Simulation summary

Calculations on a nickel triphosphide(301) slab (space group Im-3) (spin-paired calculation) with DFT (r2SCAN) yield an electron work function of 5.12 eV.

Calculations on a B12V5(114) slab (space group C2/m) with DFT (r2SCAN) yield an electron work function of 4.66 eV.

With DFT (r2SCAN), we obtain for a C4Hf2ScTa(01-18) slab (space group R-3m) an electron work function of 4.04 eV.

Calculations on a tantalum hemicarbide(101) slab (space group Pbcn) with DFT (r2SCAN) yield an electron work function of 3.85 eV.